compound, symmetry, system, theory, remark, result
trigonal Al1 B2 Ga5 N8, "P3m1, no. 156", -, DFT (PBEsol), -, hole effective mass (harmonic mean over directions) 0.645 m0
orthorhombic B1 In1 Li2 S4, "Aem2, no. 39", -, r2SCAN meta-GGA, doubtful, hole effective mass (harmonic mean over directions) 1.007 m0
orthorhombic Hf1 O8 Si1 Sn2, "Pmm2, no. 25", -, r2SCAN meta-GGA, -, hole effective mass (harmonic mean over directions) 1.989 m0; relative energy E_rel (reference: Immm ordering) 20.17 meV per atom
tetragonal NaCa2GaO4 (sodium calcium gallium oxide), "I-42m, no. 121", -, r2SCAN meta-GGA, doubtful, hole effective mass (harmonic mean over directions) 3.579 m0
triclinic C10H7N3, "P-1, no. 2", "(010) biaxial strain, ε∥ = +2.4%, ε⊥ = 0", rVV10, doubtful: the cell isn't fully relaxed, hole effective mass (harmonic mean over directions) 7.705 m0; E(ε) − E(0) 1.207 meV per atom; mean in-plane stress σ∥ (positive = tensile) 0.723 GPa
triclinic C6H12N2PdS4, "P-1, no. 2", under an applied pressure of 1.5 GPa, r2SCAN+rVV10, -, hole effective mass (harmonic mean over directions) 2.400 m0
triclinic C6H16O14, "P-1, no. 2", under an applied pressure of 8 GPa, r2SCAN meta-GGA, -, hole effective mass (harmonic mean over directions) 1.804 m0
monoclinic C2H3InClN, "P2_1/m, no. 11", under an applied pressure of 0.5 GPa, r2SCAN+D3(BJ), -, hole effective mass (harmonic mean over directions) 0.166 m0
orthorhombic B3 Ga1 N4, "Imm2, no. 44", under an applied pressure of 6 GPa, r2SCAN+D3(BJ), doubtful, hole effective mass (harmonic mean over directions) 0.744 m0
monoclinic Br1 Cu1 H3 N1, "P2_1, no. 4", -, r2SCAN meta-GGA, doubtful, hole effective mass (harmonic mean over directions) 2.193 m0
rhombohedral As2 Se1 Te2, "R-3m, no. 166", -, r2SCAN+D3(BJ), doubtful, hole effective mass (harmonic mean over directions) 0.248 m0
triclinic C11H20N2O3, "P1, no. 1", under an applied pressure of 2 GPa, r2SCAN+D4, doubtful, hole effective mass (harmonic mean over directions) 4.312 m0
orthorhombic Cd3 S1 Te2, "Imm2, no. 44", "(001) biaxial strain, ε∥ = -3%, ε⊥ = 0", r2SCAN+rVV10, doubtful, hole effective mass (harmonic mean over directions) 0.234 m0
orthorhombic MgHgTe2 (magnesium mercury telluride), "Pmn2_1, no. 31", -, vdW-DF2, -, hole effective mass (harmonic mean over directions) 0.408 m0
monoclinic Al1 Br2 I1, "C2/m, no. 12", -, DFT-LDA, doubtful, hole effective mass (harmonic mean over directions) 1.704 m0
Cs2InH5, P4/mmm, -, r2SCAN meta-GGA, -, hole effective mass (harmonic mean over directions) 0.808 m0; GH 11.84 GPa; E_Hill 28.69 GPa; elastic tensor component C11 33.65 GPa; elastic tensor component C12 0.43 GPa
monoclinic WO3, P21/c, +1.5% shear strain between [010] and [001], r2SCAN+SOC, -, hole effective mass (harmonic mean over directions) 1.709 m0
rhombohedral Na1 Sb1 Se2, "R-3m, no. 166", -, DFT (PBEsol), doubtful, hole effective mass (harmonic mean over directions) 0.599 m0
Sn2BiScSe2S3, Cm, +2.4% biaxial strain in the (001) plane, r2SCAN meta-GGA, -, hole effective mass (harmonic mean over directions) 0.370 m0; E(ε) − E(0) 7.986 meV per atom; mean in-plane stress σ∥ (positive = tensile) 1.956 GPa
Pb2Cd2SnSe5, R3m, R3m order with 12% unlike pairs, DFT (PBEsol), doubtful: the gap is so narrow that the bands may be inverted, hole effective mass (harmonic mean over directions) 0.364 m0
rhombohedral Pb2 S5 Se2 Zn5, "R3m, no. 160", in the Cd2Zn5S5Se2 lattice, r2SCAN meta-GGA, -, hole effective mass (harmonic mean over directions) 0.705 m0
Sc2AsSbO8, Cmmm, -, r2SCAN meta-GGA, -, hole effective mass (harmonic mean over directions) 1.826 m0; GH 107.1 GPa; E_Hill 272.8 GPa; Poisson's ratio (Hill) 0.274; longitudinal sound velocity vl (polycrystalline) 8.204 km s⁻¹
tetragonal Ag2 S1 Se1 Tl2, "I-4m2, no. 119", -, DFT (PBEsol), doubtful: the gap is so narrow that the bands may be inverted, hole effective mass (harmonic mean over directions) 0.597 m0
tetragonal Ba2 Ge1 Si1 Sr2, "P-4m2, no. 115", -, vdW-DF-C09, doubtful, hole effective mass (harmonic mean over directions) 0.508 m0
scheelite-type SrWO4, -, -, mBJ, doubtful, hole effective mass (harmonic mean over directions) 3.106 m0
monoclinic Mg1 O5 Te2, "C2/c, no. 15", -, DFT (PBEsol), -, hole effective mass (harmonic mean over directions) 2.542 m0
monoclinic B2 Ge2 H12 N2, "P2_1/c, no. 14", -, SCAN, doubtful, hole effective mass (harmonic mean over directions) 2.147 m0
Cs4Ag2AsP, Amm2, -, DFT (PBEsol), -, hole effective mass (harmonic mean over directions) 0.928 m0
trigonal B2 Ca1 F8, "P-3m1, no. 164", "(0001) biaxial strain, ε∥ = +1.6%, ε⊥ = 0", rev-vdW-DF2, doubtful, hole effective mass (harmonic mean over directions) 6.989 m0
hexagonal B1 P1, "P6_3/mmc, no. 194", under biaxial strain of +1.5% in the (0001) plane, r2SCAN+rVV10, -, hole effective mass (harmonic mean over directions) 0.380 m0; E(ε) − E(0) 11.44 meV per atom; mean in-plane stress σ∥ (positive = tensile) 6.846 GPa
rhombohedral Mg1 S6 Sc2 Si1, "R-3, no. 148", -, DFT (PBEsol), -, hole effective mass (harmonic mean over directions) 0.392 m0; GH 32.77 GPa; E_Hill 84.50 GPa; elastic tensor component C11 105.1 GPa; elastic tensor component C12 40.47 GPa
C6H5FN2O2, P21/c, -, r2SCAN meta-GGA, doubtful, hole effective mass (harmonic mean over directions) 3.842 m0